First-principles data

Compound; Symmetry; System; Theory; Remark; Result
ordered Cs0.8K0.2H; -; film with its surfaces parallel to the (11-20) planes, approximately 9 Å thick, indexed in the unit cell of the ordered structure; HSEsol; -; calculated smallest direct gap 2.932 eV
FeCo2NiB4; Pm, no. 6; Cr_Fe, 1/4 substitution; DFT-r2SCAN; -; "lattice constant a 3.922 Å; lattice constant b 3.012 Å; lattice constant c 5.211 Å; mean distance from the doped site to its 7 nearest neighbours 2.127 Å; change in volume per atom 0.789 %"
HfZrCS; P-6m2; F substituting for C, 1 in 8; DFT-HSE06; -; density of states within about 0.4 eV of the Fermi level 0.230 states/eV per atom
LaSc3O6; R3, no. 146; Sr_La, 1/4 substitution; MS0; -; "net spin moment of the cell 0.999 μB; largest spin moment on one atom 0.094 μB"
BaAsF (100) surface; Cmcm, no. 63; 8.9 Å thick film; MS-PBEl; doubtful; density of states within about 0.2 eV of the Fermi level 0.241 states/eV per atom
Cd3ZnS3Te; P3m1, no. 156; -; PET-OMAD-S+D3(BJ) (machine-learned potential); -; energy of formation -0.55 eV per atom
BaZn5; Cmcm; Au substituting for Zn (site 2 of 3), 1 in 20; DFT-HSE06; -; density of states within about 0.4 eV of the Fermi level 0.362 states/eV per atom
InGaAsSb; Pmm2, no. 25; neutral v_As (site 1 of 3), 24-atom cell, chemical potentials of the pure elements; DFT-HSE06; doubtful: it includes the strain energy of another functional's geometry; defect formation energy 2.61 eV